First-principles data

[LC-ωPBE-D3(BJ)/SMD//B3LYP-D4] aqueous cleavage of the Si-O bond of Si(SiH3)3-OH (a cluster model of silicon) by F⁻, microsolvated by 3 extra waters, 1 mol/L etchant, associative route (remark: this method missed its lab check; the change with temperature is unreliable): log10 of the Eyring rate per bond in s⁻¹ (80 °C, 1 mol/L of etchant) = -1.7
[LC-ωPBE-D3(BJ)/SMD//B3LYP-D4] oxidation of the Ge–Si bond in Ge(SiH₃)(OH)₂-SiH₃ (a cluster model of SiGe) by aqueous H₂O₂ in the presence of HF, 3 additional explicit water molecules, 1 M preassociated etchant, stepwise oxidation (remark: this method missed its lab check; the change with temperature is unreliable; ωB97M-V's barriers for Ge and SiGe are far above those from measured etch rates): log10 of the Eyring rate per bond in s⁻¹ (80 °C, 1 mol/L of preassociated etchant) = -2.7
[PBE0-D3(BJ)/SMD//B3LYP-D4] aqueous oxidation of the Si-Si bond of Si(OH)-Si at a corner of a ten-atom cage cut from silicon and capped with H, as on a (111) face (a cluster model of silicon) by HO2⁻, microsolvated by 3 additional H2O, c(etchant) = 1 mol/L, oxidation in multiple steps (remark: this method missed its lab check; the change with temperature is unreliable): log10 of the Eyring rate per bond in s⁻¹ (80 °C, 1 mol/L of etchant) = 6.2
[r2SCAN-D4/SMD//B3LYP-D4] the aqueous cleavage of the Ge-H bond of Ge(GeH3)2(OH)-H (a cluster model of germanium) by HF, 3 further explicit waters, etchant at 1 mol/L, direct path with no adduct (remark: this method missed its lab check; the change with temperature is unreliable; ωB97M-V's barriers for Ge and SiGe are far above those from measured etch rates): log10 of the Eyring rate per bond in s⁻¹ (80 °C, 1 mol/L of etchant) = -3.8
[PBE0-D3(BJ)/SMD//B3LYP-D4] reaction of the silicon oxynitride model cluster Si(OSiH₃)₂(OH)-NHSiH₃ with HF and H₃O⁺ in water to break the Si–N bond, 3 extra explicit H2O, [preassociated etchant] = 1 M, associative mechanism (remark: this method missed its lab check; the change with temperature is unreliable; ωB97M-V's Si-N barriers are far below those from measured etch rates): log10 of the Eyring rate per bond in s⁻¹ (80 °C, 1 mol/L of preassociated etchant) = 6.1
[r2SCAN-D4/SMD//B3LYP-D4] aqueous-phase OH⁻ attack cleaving the Sn–N linkage of the Sn(OH)₃-NHSn(OH)₃ cluster representing an oxidized tin nitride surface, hydrolysis in 1 M etchant with 3 extra explicit solvent waters (remark: this method missed its lab check; the change with temperature is unreliable; the metal has fewer neighbors than in many solids, so may react far more easily than its film; the metal may hold too few waters; ωB97M-V's barriers on metals are below measured ones; forms with a further bridge, which can be much lower, were left out): log10 of the Eyring rate per bond in s⁻¹ (80 °C, 1 mol/L of etchant) = 4.8
[LC-ωPBE-D3(BJ)/SMD//B3LYP-D4] Ge-Si bond oxidation in an aqueous medium with H₂O₂ as the oxidizing agent (SiGe represented by a GeH(GeH₃)(SiH₃)-SiH₃ cluster), microsolvated by 3 additional H2O, c(etchant) = 1 mol/L, oxidation in multiple steps (remark: this method missed its lab check; the change with temperature is unreliable; ωB97M-V's barriers for Ge and SiGe are far above those from measured etch rates): log10 of the Eyring rate per bond in s⁻¹ (80 °C, 1 mol/L of etchant) = -12.8
[PBE0-D3(BJ)/SMD//B3LYP-D4] acidic In–As hydrolysis (cluster: InCl₂(H₂O)-AsH₂, model for: InAs, etchant: aq. H₃O⁺), hydrolysis in 1 M etchant with 3 extra explicit solvent waters (remark: this method missed its lab check; the change with temperature is unreliable; the metal has fewer neighbors than in many solids, so may react far more easily than its film; the metal may hold too few waters; ωB97M-V's barriers on metals are below measured ones): log10 of the Eyring rate per bond in s⁻¹ (80 °C, 1 mol/L of etchant) = 1.7, log10 of the Eyring rate per bond in s⁻¹ (160 °C, 1 mol/L of etchant) = 1.8
[ωB97M-V/C-PCM//B3LYP-D4] Si–O bond cleavage in SiF₃-OPO(OH)₂ (a cluster model of phosphosilicate glass) by HF₂⁻ in aqueous solution, microsolvated by 3 extra waters, 1 mol/L etchant, associative route (remark: this method missed its lab check; the change with temperature is unreliable): log10 of the Eyring rate per bond in s⁻¹ (80 °C, 1 mol/L of etchant) = 7.8
[LC-ωPBE-D3(BJ)/SMD//B3LYP-D4] the aqueous cleavage of the Ge-Ge bond of GeF3-GeH3 (a cluster model of germanium) by water, 3 further explicit waters, in pure water, associative path (remark: this method missed its lab check; the change with temperature is unreliable; ωB97M-V's barriers for Ge and SiGe are far above those from measured etch rates): log10 of the Eyring rate per bond in s⁻¹ (80 °C, in pure water) = -18.0, log10 of the Eyring rate per bond in s⁻¹ (160 °C, in pure water) = -14.0
[DLPNO-CCSD(T)/CBS//B3LYP-D4 plus ωB97M-V/SMD solvation] Si-Si scission by H2O(l) (Si model cluster: Si(OH)₃-SiH₂OH), associative mechanism, in pure water, 3 extra water molecules treated explicitly (remark: this method missed its lab check; the change with temperature is unreliable): log10 of the Eyring rate per bond in s⁻¹ (80 °C, in pure water) = -6.8, log10 of the Eyring rate per bond in s⁻¹ (160 °C, in pure water) = -5.0
[DLPNO-CCSD(T)/CBS//B3LYP-D4 plus ωB97M-V/SMD solvation] the aqueous cleavage of the Si-H bond of Si(SiH3)2F-H (a cluster model of silicon) by water, 3 further explicit waters, in pure water, associative path (remark: this method missed its lab check; the change with temperature is unreliable): log10 of the Eyring rate per bond in s⁻¹ (80 °C, in pure water) = -1.6, log10 of the Eyring rate per bond in s⁻¹ (160 °C, in pure water) = -0.4
[ωB97M-V/C-PCM//B3LYP-D4] Si-N cleavage reaction in the SiN_x wet etch by aqueous HF (model cluster Si(NH₂)(OH)₂-N(SiH₃)₂), microsolvated by 3 extra waters, 1 mol/L etchant, associative route (remark: this method missed its lab check; the change with temperature is unreliable; probably overstates the barrier, as another protonated group would leave first; a lower path may exist; ωB97M-V's Si-N barriers are far below those from measured etch rates): log10 of the Eyring rate per bond in s⁻¹ (80 °C, 1 mol/L of etchant) = 1.7
[r2SCAN-D4/SMD//B3LYP-D4] reaction Si(SiH₃)(OH)₂-SiH₃ + HCl (Si-Si cleavage, aqueous, Si cluster model), 3 more waters included explicitly, 1 mol dm⁻³ etchant with its components already associated, proceeds directly with no adduct (remark: this method missed its lab check; the change with temperature is unreliable): log10 of the Eyring rate per bond in s⁻¹ (80 °C, 1 mol/L of preassociated etchant) = -4.8
[PBE0-D3(BJ)/SMD//B3LYP-D4] Zr–N bond cleavage in Zr(OH)₃-NH₂ (a cluster model of the oxidized zirconium nitride surface) by F⁻ in aqueous solution, microsolvated by 3 extra waters, 1 mol/L etchant, metal binds the entering ligand first (remark: this method missed its lab check; the change with temperature is unreliable; the metal has fewer neighbors than in many solids, so may react far more easily than its film; the metal may hold too few waters; ωB97M-V's barriers on metals are below measured ones): log10 of the Eyring rate per bond in s⁻¹ (80 °C, 1 mol/L of etchant) = 7.5
[r2SCAN-D4/SMD//B3LYP-D4] cleavage of the In–O bond of the indium silicate cluster model In(OH)₂(H₂O)-OSi(OH)₃ by OH⁻ in water, hydrolysis in 1 M etchant with 3 extra explicit solvent waters (remark: this method missed its lab check; the change with temperature is unreliable; the metal has fewer neighbors than in many solids, so may react far more easily than its film; the metal may hold too few waters; ωB97M-V's barriers on metals are below measured ones; forms with a further bridge, which can be much lower, were left out): log10 of the Eyring rate per bond in s⁻¹ (80 °C, 1 mol/L of etchant) = 9.1